DFT results

At the HSE06 level, Au3In3BiSb2(11-20) (P3m1) (6.9 Å thick) shows a computed band gap of 0.00 eV.

According to HISS, MgY2Sc(110) (P4mm) (14.9 Å thick) has a computed band gap of 0.00 eV.

At the HSE12s level, a slab cut parallel to the (001) plane of YS (~11 Å thick) shows a computed band gap of 0.00 eV.

At the HSE06 level, Zn2Ge2AsSb3 (C2) shows a computed band gap of 0.53 eV.

At the HSE06 level, MoPt2Se5Te (Cm) shows a computed band gap of 0.49 eV.

At the HSE06 level, Sc2Zn3Si (Fmmm) shows a computed band gap of 0.00 eV.

At the HSE12s level, Pb3S2Se (P2_1/m) shows a computed band gap of 0.79 eV.

According to HSE06, rhombohedral LiNbO3 (R3c) has a computed band gap of 5.11 eV. In the lab, LiNbO3 (R3c) shows an optical gap of 3.8 eV (single crystal, onset of fundamental absorption, approximate).

At the HISS level, TiSn2Pt2Se10 (C2/m) shows a computed band gap of 0.58 eV.

At the r2SCAN+rVV10 level, Pb2TaRuO6(11-20) (R-3) (5.6 Å thick) shows a computed band gap of 0.56 eV.

At the HSE06 level, the (101) surface of TaRu5Si4 (P4/mmm) (8.6 Å film) shows a computed band gap of 0.00 eV.

According to HSE06, Ru2Co2NiAl5(010) (Amm2) (8.1 Å thick) has a computed band gap of 0.00 eV.

According to r²SCAN, GaAl4N5(100) (I-4) (13.9 Å thick) has a computed band gap of 1.16 eV.

According to HSEsol, Th2S2SeH2 (R-3m) has a computed band gap of 3.45 eV.

According to evGW0@r2SCAN, Y2Cu2O2SeS (Imma) has a computed band gap of 2.29 eV.

According to SCAN+rVV10, V2TaNbO8(010) (Immm) (9.8 Å thick) has a computed band gap of 0.00 eV.

According to HSE12s, SmCoSb2 (P4/nmm) has a computed band gap of 0.00 eV.

According to HSE06, SrZrAs2O8 (C2/m) has a computed band gap of 5.41 eV.

At the TASK level, a nanosheet of TaS2H (R3m) (2L) shows a computed band gap of 2.89 eV.

At the HSEsol level, Ag3BrI2(010) (Imm2) (20.2 Å thick) shows a computed band gap of 2.49 eV.

According to HSE06, Sc2TeSe(11-20) (P-6m2) (5.8 Å thick) has a computed band gap of 0.00 eV.

According to MS2, KBaSb(11-20) (P6_3/mmc) (11.9 Å thick) has a computed band gap of 0.44 eV.

According to HSE06+D3(BJ), a nanosheet of ZrTiSe2Te2 (P2/m) (3L) has a computed band gap of 0.00 eV.

According to HISS, the (100) surface of In4GaAs5 (I-4) (4.7 Å film) has a computed band gap of 0.00 eV. In experiments on Ga0.2In0.8As (alloy, F-43m), the band gap is 0.51 eV (film, 300 K, direct; epitaxial single crystal on (100) GaAs, n = 1e17-1e18 cm-3, electroreflectance).